First-principles data

PET-OMat-S (machine-learned potential) run on In7P3AsSb3 (Cm), neutral In vacancy (site 5 of 7), 42-atom cell, from the pure elements finished: E_f = 1.56 eV
r²SCAN run on Y2CoNiB2N2 (P-4m2), neutral Co-on-N antisite, 32-atom cell, from the pure elements finished: E_f = 5.75 eV
r2SCAN+D3(BJ) run on Sc4S3 (Cmmm), neutral Sc monovacancy (4-fold site), 28-atom host supercell, Sc-rich regime finished: E_f = 1.96 eV
LDA run on AlB2P3 (Pmm2), neutral P monovacancy (next to 4 B), 48-atom host supercell, chemical potentials taken from the elemental phases (remark: doubtful: it includes the strain energy of another functional's geometry) finished: E_f = 4.87 eV